Computed values

an isolated pair of neutral Ag and Ir atoms (lowest electronic state found, relative to the separate atoms) was studied in scalar-relativistic r2SCAN (remark: not checked against measurements), where its interatomic potential at 0.4 Å equals 8059.7 eV, its interatomic potential at 0.45 Å equals 5581.4 eV, its interatomic potential at 0.5 Å equals 3976.2 eV, its interatomic potential at 0.6 Å equals 2170.9 eV, its interatomic potential at 0.7 Å equals 1244.3 eV and its interatomic potential at 0.8 Å equals 725.1 eV.
SiClI2* → SiClI* + I* on Co/Si-terminated CoSi(100) was studied in optB88-vdW//rev-vdW-DF2 (remark: not checked against measurements), where its ΔE_r (each adsorbed species calculated separately) equals 0.03 eV.